Simulation summary

r2SCAN with HSE06 band edges run on Mg2C3 (Pnnm) finished: p-type limit of EF − EV = 0.43 eV, n-type Fermi-level limit below the conduction band edge = -0.34 eV